Formula; Case; Method; Remark; Activation energy of the vacancy hop relative to Ru's own (barrier difference less binding) [eV]
titanium in place of an ruthenium atom in amorphous Ru46W28N26; avg. over sites; RPBE on r2SCAN geometries; "not checked against measurements; a learned potential made the glass; other atoms move most in some hops; some hops don't start from their lowest state; some hops differ from the host atom's; only 2 sites gave a value; sites were chosen for an easy hop of the host's atom"; -0.99